DFT results

At the revPBE+D3 level, chalcopyrite SnZnAs2 shows a calculated band-gap energy of 0.08 eV. Experiment gives SnZnAs2 (I-42d) a band gap of 0.73 eV (chalcopyrite, 300 K).

At the r²SCANh level, Pr2Te4O11 (space group C2/c) (using the r²SCAN-relaxed structure) (remark: 4f levels left out) shows a calculated direct gap Eg^dir of 4.76 eV.